DFT results

Ta5P6 in P6_3/mcm, hexagonal by DFT (PBEsol) => lattice parameter a 5.976 angstrom, lattice constant c 11.61 angstrom, theoretical density 10.09 g/cm³, average nearest-neighbor distance 2.485 angstrom, shortest Ta–neighbor distance in the first coordination shell 2.483 angstrom, d_max from Ta to its first coordination shell 2.576 angstrom
La2Ni7As4 in Pmn21 by DFT (PBE) => lattice parameter a 3.958 angstrom, unit-cell parameter b 9.483 angstrom, lattice constant c 10.80 angstrom
K2NaMnF6 in I4/mmm, tetragonal by DFT (PBE) => lattice parameter a 5.878 angstrom, lattice constant c 8.799 angstrom, theoretical density 2.951 g/cm³, average nearest-neighbor distance 2.185 angstrom, shortest Na–neighbor distance in the first coordination shell 2.264 angstrom, d_max from Na to its first coordination shell 2.269 angstrom; vs measured: a = 5.778, c = 8.577 Å (tetragonal distorted elpasolite)
ordered Ta0.5Nb0.5N in Cm, monoclinic, under biaxial strain of -2% in the (010) plane by DFT (r2SCAN) => lattice parameter a 16.55 angstrom, unit-cell parameter b 3.320 angstrom, lattice constant c 5.570 angstrom, theoretical density 9.828 g/cm³, average nearest-neighbor distance 2.047 angstrom, shortest Nb–neighbor distance in the first coordination shell 2.031 angstrom
HgS (mercury sulfide) in P6_3mc, hexagonal, under biaxial strain of +2.25% in the (0001) plane by DFT (PBEsol) => lattice parameter a 4.259 angstrom, lattice constant c 13.32 angstrom, theoretical density 7.385 g/cm³, average nearest-neighbor distance 2.572 angstrom, shortest Hg–neighbor distance in the first coordination shell 2.572 angstrom, d_max from Hg to its first coordination shell 2.576 angstrom; vs measured: unstrained HgS (phase not stated): density 8.1 g/cm³ (given as specific gravity)
TiNb2CN2 in I4mm, tetragonal, -0.8% uniaxial strain parallel to [001] by DFT (PBE) => lattice parameter a 3.115 angstrom, lattice constant c 13.06 angstrom, theoretical density 7.175 g/cm³, average nearest-neighbor distance 2.141 angstrom, shortest Nb–neighbor distance in the first coordination shell 2.172 angstrom, d_max from Nb to its first coordination shell 2.253 angstrom
ordered Zr0.5Ti0.5N in R-3m, rhombohedral, under biaxial strain of -2.4% in the (0001) plane by DFT (PBE) => lattice parameter a 3.064 angstrom, lattice constant c 15.60 angstrom, theoretical density 6.560 g/cm³, average nearest-neighbor distance 2.168 angstrom, shortest Zr–neighbor distance in the first coordination shell 2.256 angstrom, d_max from Zr to its first coordination shell 2.256 angstrom
K2Na2OI2 in I4/mmm, at 4 GPa by DFT (PBEsol) => lattice parameter a 4.918 angstrom, lattice constant c 15.03 angstrom, theoretical density 3.599 g/cm³, average nearest-neighbor distance 2.482 angstrom, shortest I–neighbor distance in the first coordination shell 2.935 angstrom, d_max from I to its first coordination shell 2.935 angstrom
Eu3GeO5 in R3m by PBE+U => lattice parameter a 7.648 angstrom, lattice constant c 27.17 angstrom
Mn3NiCu2Al6 in P2/m, monoclinic, pressure: 6 GPa by DFT (PBE) => lattice parameter a 7.035 angstrom, unit-cell parameter b 2.772 angstrom, lattice constant c 8.332 angstrom, theoretical density 5.700 g/cm³, average nearest-neighbor distance 2.520 angstrom, shortest Cu–neighbor distance in the first coordination shell 2.544 angstrom
ceria (CeO2) in Fm-3m, cubic by DFT (PBE) => lattice parameter a 5.470 angstrom, theoretical density 6.984 g/cm³, average nearest-neighbor distance 2.369 angstrom; vs measured: a = 5.411 Å (fluorite, powder, after six TPR/OSC redox cycles, XRD), density 7 g/cm³
Li4NiHg2Sn in R3m by DFT (r2SCAN) => lattice parameter a 4.485 angstrom, lattice constant c 22.61 angstrom, theoretical density 7.670 g/cm³, average nearest-neighbor distance 2.641 angstrom, shortest Li–neighbor distance in the first coordination shell 2.516 angstrom, d_max from Li to its first coordination shell 3.370 angstrom